Simulation summary

Within SevenNet-l3i5 (machine-learned potential), Co7Mn6 (R-3m, no. 166) is found to have a lowest zone-centre optic mode frequency (negative when imaginary) of 40.76 cm^-1.

Ir8Pt (I4/mmm, no. 139) was studied in HSE, where its lowest zone-centre optic mode frequency (negative when imaginary) equals 115.5 cm^-1.

CoPt2Pd5 (I4/mmm) was studied in MACE-MPA-0 (machine-learned potential), where its lowest zone-centre optic mode frequency (negative when imaginary) equals 89.59 cm^-1.

Ta6WPd (I4/mmm) was studied in GGA-PBEsol, where its lowest zone-centre optic mode frequency (negative when imaginary) equals 115.2 cm^-1.

HgGe2SnS4 (Cmmm) was studied in PET-MAD-S 1.6 (machine-learned potential), where its lowest zone-centre optic mode frequency (negative when imaginary) equals -171.1 cm^-1.

Within SevenNet-l3i5 (machine-learned potential), Mg6Se8Ti (Fm-3m, no. 225) is found to have a lowest zone-centre optic mode frequency (negative when imaginary) of 50.85 cm^-1.

Within r²SCAN, CoFe3Mn2Pt2 (Pmm2, no. 25) (remark: doubtful: it relaxed to a cell whose proportions differ from the given one's by over 8%) is found to have a lowest zone-centre optic mode frequency (negative when imaginary) of 80.62 cm^-1.

Within MACE-MPA-0 (machine-learned potential), Hg2SnGeP4 (I-4) is found to have a lowest zone-centre optic mode frequency (negative when imaginary) of 26.49 cm^-1.

InGa2B2As5 (R3m) was studied in MACE-MPA-0 (machine-learned potential), where its lowest zone-centre optic mode frequency (negative when imaginary) equals 37.59 cm^-1.

Fe3Ti5 (Cmmm, no. 65) was studied in LDA, where its lowest zone-centre optic mode frequency (negative when imaginary) equals 147.7 cm^-1.

CSe2 (P42/mnm) (at 0.5 GPa) was studied in HSE06+D3, where its lowest zone-centre optic mode frequency (negative when imaginary) equals 26.46 cm^-1.

TaTi5 (P-62m, no. 189) was studied in EAM (force field), where its lowest zone-centre optic mode frequency (negative when imaginary) equals 92.12 cm^-1.

Au6HfMn (C2/m, no. 12) was studied in PET-OMat-S (machine-learned potential), where its lowest zone-centre optic mode frequency (negative when imaginary) equals 48.79 cm^-1.

Pt6TaTi5 (Cmmm, no. 65) was studied in PET-OMat-S (machine-learned potential), where its lowest zone-centre optic mode frequency (negative when imaginary) equals 68.96 cm^-1.

Al4As4TeZn (R3m, no. 160) was studied in SG4, where its lowest zone-centre optic mode frequency (negative when imaginary) equals 36.29 cm^-1.

Within PET-OMat-S (machine-learned potential), Al2F5OW (I4mm, no. 107) is found to have a lowest zone-centre optic mode frequency (negative when imaginary) of -126.5 cm^-1.

Within GGA-PBEsol, Pt4NiAl2Ru3 (Amm2) is found to have a lowest zone-centre optic mode frequency (negative when imaginary) of 70.63 cm^-1.

Within SevenNet-l3i5 (machine-learned potential), Fe3Ni2Pt (P3m1, no. 156) is found to have a lowest zone-centre optic mode frequency (negative when imaginary) of 36.82 cm^-1.

BaPtSi3 (I4mm, no. 107) (-1.5% biaxial strain in the (001) plane) was studied in PET-OMAD-S (machine-learned potential), where its lowest zone-centre optic mode frequency (negative when imaginary) equals 116.1 cm^-1.

Within LDA, CaGeSe2 (Fd-3m, no. 227) is found to have a lowest zone-centre optic mode frequency (negative when imaginary) of 65.41 cm^-1.

Within GGA-PBEsol, Ag2Cu4In2Pd (C2/m, no. 12) is found to have a lowest zone-centre optic mode frequency (negative when imaginary) of 64.03 cm^-1.

Within HSE, TaW7 (Cmmm, no. 65) is found to have a lowest zone-centre optic mode frequency (negative when imaginary) of 149.2 cm^-1.

Within GFN1-xTB (tight binding), Nb8Pb (I4/mmm, no. 139) is found to have a lowest zone-centre optic mode frequency (negative when imaginary) of 52.86 cm^-1.

GaMgRu (Amm2, no. 38) was studied in PET-MAD-S 1.6 (machine-learned potential), where its lowest zone-centre optic mode frequency (negative when imaginary) equals 75.47 cm^-1.

Within rVV10, C20H10I8O4 (P-1) is found to have a lowest zone-centre optic mode frequency (negative when imaginary) of 10.30 cm^-1.

Within GGA-PBEsol, F6NNaRb2 (Fm-3m, no. 225) is found to have a lowest zone-centre optic mode frequency (negative when imaginary) of 89.47 cm^-1.

GeS4Sc2 (I-4m2, no. 119) was studied in PET-OMAD-S (machine-learned potential), where its lowest zone-centre optic mode frequency (negative when imaginary) equals 59.49 cm^-1.

U2Co3Al (P63/mmc) was studied in r²SCAN, where its lowest zone-centre optic mode frequency (negative when imaginary) equals 27.05 cm^-1.

Within PET-OMat-S (machine-learned potential), CsH4MgRb (Cmcm, no. 63) is found to have a lowest zone-centre optic mode frequency (negative when imaginary) of 60.96 cm^-1.

Within GGA-PBEsol, CaCu2Ga (R-3m, no. 166) is found to have a lowest zone-centre optic mode frequency (negative when imaginary) of 79.56 cm^-1.

tetragonal PtS (-1.5% biaxial strain in the (001) plane) was studied in r²SCAN, where its lowest zone-centre optic mode frequency (negative when imaginary) equals 108.3 cm^-1.

Within MACE-MPA-0 (machine-learned potential), Ca7O2Sb3 (I4/mmm, no. 139) is found to have a lowest zone-centre optic mode frequency (negative when imaginary) of 52.59 cm^-1.